Calculated properties

- Fddd RuGa2(001) on P-3m1 CaCd2Sb2(0001): r2SCAN+rVV10 work of separation (WoS) 1.43 J/m^2, minimum atom–atom distance between film and substrate 2.69 angstrom, interfacial dipole energy 0.892 eV
- rock-salt MgO (100) with an orthorhombic CrB (010) overlayer, lattice match 2: r2SCAN+rVV10 (remark: this method failed a lab check: work of separation) work of separation (WoS) 1.02 J/m^2
- rhombohedral BaGeF₆ (112̄0) with a fcc Al (110) overlayer, lattice match 3: r2SCAN+rVV10 (remark: this method failed a lab check: work of separation) work of separation (WoS) 0.301 J/m^2
- two-layer Pt₂TlSe₃ slab: r2SCAN+rVV10 reversible work of separation per unit interface area 0.471 J/m^2, shear stiffness per unit area 36.1 GPa/nm, vertical distance between the layers' facing surface atoms 1.73 angstrom
- cubic SrS (100) with a fcc Cu (111) overlayer: r2SCAN+rVV10 (remark: this method failed a lab check: work of separation) work of separation (WoS) 0.928 J/m^2
- cubic SiGe (110) with a cubic YSb (100) overlayer: r2SCAN+rVV10 (remark: this method failed a lab check: work of separation) work of separation (WoS) 1.17 J/m^2
- rock-salt ThP (100) with a cubic Ir (100) overlayer: r2SCAN+rVV10 work of separation (WoS) 3.90 J/m^2, minimum atom–atom distance between film and substrate 2.52 angstrom, CPD 2.94 eV
- tetragonal Ti₅Si₄ (101) with a cubic Ir (110) overlayer: r2SCAN+rVV10 work of separation (WoS) 5.76 J/m^2, minimum atom–atom distance between film and substrate 2.30 angstrom, CPD 0.601 eV
- I-42d CuInSe2(110) on P-4m2 AlInAs2(100) [zincblende (110)]: r2SCAN+rVV10 work of separation (WoS) 1.44 J/m^2, minimum atom–atom distance between film and substrate 2.36 angstrom, interfacial dipole energy -0.0340 eV
- tetragonal Ba₂ZrO₄ (110) with a monoclinic YTaO₄ (001) overlayer: r2SCAN+rVV10 work of separation (WoS) 1.56 J/m^2, minimum atom–atom distance between film and substrate 2.07 angstrom, interfacial dipole energy 1.65 eV
- orthorhombic BaSiN₂ (010) with an orthorhombic GeSe (001) overlayer: r2SCAN+rVV10 work of separation (WoS) 0.307 J/m^2, minimum atom–atom distance between film and substrate 3.28 angstrom, interfacial dipole energy 1.80 eV
- zinc-blende AlSb (110) with a cubic NbC (100) overlayer, lattice match 2: r2SCAN+rVV10 (remark: this method failed a lab check: work of separation) work of separation (WoS) 0.854 J/m^2
- rhombohedral InGaZnO₄ (112̄0) with an orthorhombic SiSe₂ (110) overlayer: r2SCAN+rVV10 work of separation (WoS) 0.328 J/m^2, minimum atom–atom distance between film and substrate 2.83 angstrom, interfacial dipole energy -0.500 eV
- cubic OsSi (110) with a cubic InSb (110) overlayer: r2SCAN+rVV10 work of separation (WoS) 2.00 J/m^2, minimum atom–atom distance between film and substrate 2.73 angstrom, interfacial dipole energy -1.39 eV
- scheelite-type LiYF₄ (101)/Pt₃Sn (111) interface: r2SCAN+rVV10 (remark: this method failed a lab check: a work of adhesion's change between two substrates) interfacial cleavage energy 0.460 J/m^2, metal–substrate work of adhesion Wa (not exceeding 2σ_metal) 0.463 J/m^2, Young contact angle θY 137 degrees
- tetragonal Sr₄P₂O (001) with a cubic SrO (100) overlayer: r2SCAN+rVV10 work of separation (WoS) 0.587 J/m^2, minimum atom–atom distance between film and substrate 2.51 angstrom, interfacial dipole energy -1.15 eV